Q: What does HSE12s give for Ta2CSe2 (R-3m)?
A: The DOS near E$_F$ (about ±0.2 eV) is 0.198 states/eV per atom.

Task: estimate the SCAN result for Sc$_2$SbTe (R$\bar{3}$m, rhombohedral) (at the lattice parameters of Sc$_2$SbSe).
Answer: DOS near E$_F$ (about ±0.2 eV) 0.442 states/eV per atom and ⟨v$_F$⟩ 5.698 10⁵ m/s

Q: What does SCAN give for ordered Hf$_{0.5}$Ti$_{0.5}$PdW (Imm2, orthorhombic) (uniaxial strain ε = +0.75% along [010])?
A: The DOS near E$_F$ (about ±0.2 eV) is 0.982 states/eV per atom.

Q: What does HSE06 give for Hg2SnPbAs4 (I-42m)?
A: The DOS near E$_F$ (about ±0.2 eV) is 0.077 states/eV per atom, the G$_H$ is 23.85 GPa, the E$_{Hill}$ is 62.21 GPa, the single-crystal elastic constant C11 is 73.11 GPa, the single-crystal elastic constant C12 is 42.55 GPa and the single-crystal elastic constant C13 is 43.06 GPa.

Task: estimate the HSE06 result for La$_2$Pd$_2$GaAs (P$\bar{6}$m2, hexagonal).
Answer: DOS near E$_F$ (about ±0.2 eV) 0.584 states/eV per atom

Q: What does rSCAN give for B2 PdCu (remark: doubtful: the average over energy may be far from the value at the Fermi level itself, and can even change the other way)?
A: The DOS near E$_F$ (about ±0.2 eV) is 0.837 states/eV per atom.

Q: What does PBEsol give for AuAg$_3$ (I4/mmm, tetragonal) (-3% biaxial strain parallel to (001))?
A: The DOS near E$_F$ (about ±0.2 eV) is 0.253 states/eV per atom, the ⟨v$_F$⟩ is 13.11 10⁵ m/s, the E$_{strained}$ − E$_{unstrained}$ is 12.02 meV/atom and the mean biaxial stress (tension positive) is -4.062 GPa.

Task: estimate the PBEsol result for MgAl$_3$ (Pm$\bar{3}$m, cubic).
Answer: DOS near E$_F$ (about ±0.2 eV) 0.342 states/eV per atom, direction-averaged Drude plasma frequency 9.665 eV and ρ × λ (directional average) 7.031 10⁻¹⁶ Ω m²